Calculated properties

reduced-density amorphous InGaZnO4 (ρ = 5.24 g cm⁻³), Zn atom (bonded to 4 O; 3.73 Å from the defect) at interstitial H (charge -1; as a hydroxyl; nearest metals Ga at 2.4 Å, Zn at 2.8 Å, In at 2.9 Å, Ga at 3.0 Å and Ga at 3.2 Å) by LAK on r²SCAN geometries (remark: such values missed their lab check; a learned potential made the glass; it may ionize in a larger cell; metals trap two of the electrons, and in HSE06 such forms are almost never as stable as charge +1; includes a lasting rearrangement of the glass) -> quadrupole coupling C_Q of ⁶⁷Zn 21.6 MHz